With r2SCAN, we obtain for polar orthorhombic (Pca21) HfO2 with Ba on 3.12% of the cation sites and compensating vacancies on 1.56% of the O sites ((111) film at +3% biaxial strain, one quasi-random Hf31BaO63 cell, single domain, axis 1 the long one and 3 along the polarization as counted from fluorite) (remark: not checked against measurements; functionals disagree widely) a d33,f (clamped film, out-of-plane) of -4.10 pm/V.
With rev-vdW-DF2, we obtain for TiI4 on Si/Ti-terminated Ti5Si3(0001) (remark: the program warned about an electronic state; some starts fell apart, so it may be short-lived) a shortest adsorbate-to-substrate Ti–Si bond distance of 2.41 angstrom, a shortest adsorbate-surface Ti-Ti bond length of 3.21 angstrom, a shortest adsorbate-to-substrate I–Ti bond distance of 2.78 angstrom and a largest Ti-I bond length inside the adsorbate of 3.04 angstrom.
With rev-vdW-DF2//r²SCAN+rVV10, we obtain for the reaction O-H* + TiCl4 → O-TiCl3* + HCl at a full inhibitor layer of acetic acid (bound by AcOH + OH* → C2H3O2* + H2O; 3.4 per nm²) on amorphous SiO2 with 4.1×10¹⁴ OH/cm² (1.45 nm² cell) (remark: not checked against measurements; one patch of a glass that a learned potential made; the slab has a lower form) an E_TS − E(separated reactants) of 0.77 eV, an activation energy E_a referenced to the adsorbed state of 1.43 eV, an E(adsorbed products) − E(separated reactants) of 0.17 eV and a ΔE_rxn (separated reactants → separated products) of 0.32 eV.
Calculations on the initial uptake of MoO2Cl2 after the inhibitor butanal (100 Pa; a full layer wherever it stays) on bare TiN(100) versus amorphous HfO2 with 6.7 OH per nm² (precursor at 10 Pa) with transition-state theory on r²SCAN+rVV10 (no better than guessing on published processes) (remark: this method missed its lab check on sticking probabilities; first steps on ideal surfaces, not a film's selectivity; one patch of a glass that a learned potential made; the limits are for a further step that takes 1 s or no time; this approach missed its lab check on selectivity; uptake on HfO2 is rough; uptake on TiN(100) is rough) yield a lower limit of lg(r_TiN(100)/r_HfO2) at 250 °C of -9.6, a lower limit of lg(r_TiN(100)/r_HfO2) at 400 °C of -9.1, a lower limit of lg(r_TiN(100)/r_HfO2) at 550 °C of -9.0, an upper bound on log10(r_TiN(100)/r_HfO2) at 250 °C of -8.3, an upper bound on log10(r_TiN(100)/r_HfO2) at 400 °C of -7.5 and an upper bound on log10(r_TiN(100)/r_HfO2) at 550 °C of -6.8.
With r²SCAN-D4//ωB97X-D3(BJ), we obtain for gaseous C5Me5⁺ (triplet, cation of: pentamethylcyclopentadienyl radical) (remark: the singlet is spin-contaminated, so the true gap is probably about twice this) a singlet–triplet splitting ΔE_ST (singlet minus triplet, no ZPE) of 0.17 eV.
Calculations on a Zn atom (bonded to 4 O; 3.21 Å from the defect) at interstitial H (charge -1; as H on metal; nearest metals Zn at 1.6 Å, Zn at 1.9 Å, Zn at 2.6 Å, Ga at 2.8 Å and Zn at 3.2 Å) in amorphous In-Ga-Zn oxide (In:Ga:Zn = 1:1:2) with r2SCAN (remark: such values missed their lab check; a learned potential made the glass; usually not the lowest form at this charge) yield a ⁶⁷Zn NMR quadrupolar coupling parameter C_Q of 13.2 MHz and a quadrupolar asymmetry of 0.62.
Calculations on a free-standing (011) film of 5 cation layers cut from polar orthorhombic (Pmn21) HfO2 (indexed on a 3.4 × 5.1 × 3.8 Å cell, with 2 H2O taken up on each face per 43 Å² cell, faces named by its polarization as cut) with LDA on r²SCAN+rVV10 geometries (remark: the same calculation in r2SCAN+rVV10 missed its lab check; the film left that phase as it relaxed, and what it became depends on the search; rough, as the bare film leaves this phase) yield a [E(slab + n H2O) − E(bare slab) − n E(H2O)]/n of -1.752 eV.
Calculations on the gas-phase reaction TaCl4(OAc) → TaCl4 + OAc with ωB97M(2)//PBE0-D3(BJ) (remark: not checked against measurements) yield a reaction enthalpy for bond cleavage at 298 K of 424.6 kJ/mol.